DFT results

formula & case & theory & distance between the central Si and the leaving Si [Å] \\
\hline
first intermediate in the aqueous cleavage of the Si-Si bond of Si(OH)F-Si on an edge of a ten-atom cage cut from silicon and capped with H, as on a (100) face (a cluster model of silicon) by OH⁻ with N(CH3)4⁺ & 3 further explicit waters, etchant at 1 mol/L, its parts already together, associative path; at this point: adduct & B3LYP-D4/C-PCM & 2.363 \\